r2SCAN run on LiAlSi (F-43m), (110) surface finished: work function = 3.89 eV
r2SCAN run on HfW2N4 (Pnnm), (110) surface finished: work function = 4.53 eV
r2SCAN run on SrPt2Ge2 (I4/mmm), (102) surface finished: work function = 3.48 eV
r2SCAN run on Sr2Mg2Cu3Zn12 (R-3m), (01-12)-oriented surface finished: work function = 3.39 eV